DFT results

With transition-state theory on rev-vdW-DF2//r2SCAN+rVV10, we obtain for (2,4-dimethylpentadienyl)(ethylcyclopentadienyl)ruthenium adsorbed on a full inhibitor layer of aniline (bound by aniline → C6H6N* + ½ H2; 1.9 per nm²) on bare ruthenium(0001) (lateral cell area 1.57 nm², under 10 Pa of gas) (remark: not checked against measurements; with estimated vibrations) a base-10 logarithm of the equilibrium fractional coverage of the intact adsorbate at 250 °C, without reactions of -7.2.

Calculations on (ethylcyclopentadienyl)(pyrrolyl)ruthenium adsorbed on SiOCH model surface of methylated a-SiO2 (2.8 Si-CH3/nm², 1.4 OH/nm²) (lateral cell area 1.45 nm², under 10 Pa of gas) with transition-state theory on r2SCAN+rVV10 (remark: not checked against measurements; one patch of a glass that a learned potential made; the slab may have a lower form) yield a base-10 logarithm of the equilibrium fractional coverage of the intact adsorbate at 250 °C, without reactions of -5.0.

Calculations on iodoethane adsorbed on a-Si3N4 surface bearing 4.3 NH2 groups and 4.3 NH groups per nm² (lateral cell area 1.16 nm², under 10 Pa of gas) with transition-state theory on ωB97M-V//r2SCAN+rVV10 (remark: not checked against measurements; one patch of a glass that a learned potential made; the slab has a lower form) yield a base-10 logarithm of the equilibrium fractional coverage of the intact adsorbate at 250 °C, without reactions of -7.2.